{"formula": "sinoite (Si2N2O)", "case": "O_N-V_Si complex, charge -2, spin 1/2, about C1 symmetry, nucleus: N with 2 Si at 1.66 Å, with the most spin", "xc": "HSE06", "Np↑ − Np↓ in the atom's PAW sphere [electrons]": 0.452}
{"formula": "Ge(110) covered with hydrogen except at the reacting site", "case": "band of the Ge-H stretch of GeH bonded to three Ge (one mode per cell) at the reacting site before the step PH3(g) → PH2* + H* (at two bonded surface atoms (bare Ge and bare Ge)), 1.4 nm² per periodic cell", "xc": "PBEsol", "band position (harmonic approximation) [cm⁻¹]": 1958}
{"formula": "CuAl", "sg": "C2/m", "case": "(001) surface, outer planes as cut: Cu/Cu/Al/Al at depths of 0.0/0.1/1.3/1.5 Å, axes: 12.1 × 4.1 × 6.9 Å", "xc": "rev-vdW-DF2", "remark": "not checked against measurements", "surface energy σ (at mid-range chemical potentials) [J m⁻²]": 1.72, "surface energy σ (Al-poor limit) [J m⁻²]": 1.69, "surface energy σ (Al-rich limit) [J m⁻²]": 1.75}
{"formula": "dried amorphous SiO2, with strained, exposed Si and 1.4 free OH per nm²", "case": "reaction aniline → NHPh* + H* (by N-H scission, opening one of the surface's Si-O bonds), 1.45 nm² cell", "xc": "optB88-vdW//r2SCAN+rVV10", "remark": "r2SCAN+rVV10 missed its lab check on barriers; one patch of a glass that a learned potential made; the slab has a lower form", "ΔE‡ (from the adsorbed state) [eV]": 0.65, "ΔETS (vs. separated reactants) [eV]": -1.22}